Simulation summary

Compound	Symmetry	Functional	Remark	Result
RhCu$_5$	No. 155	PET-OMat-S (machine-learned potential)	-	shear modulus (Hill average) 50.85 GPa; Young's modulus (Hill average) 137.6 GPa; elastic constant C11 235.6 GPa; elastic constant C12 136.2 GPa; elastic constant C13 99.15 GPa; elastic constant C33 265.4 GPa
GaBiS$_2$	No. 15	MACE-MPA-0 (machine-learned potential)	doubtful: this method may have relaxed the cell to another structure than the given one	shear modulus (Hill average) 22.16 GPa; Young's modulus (Hill average) 60.38 GPa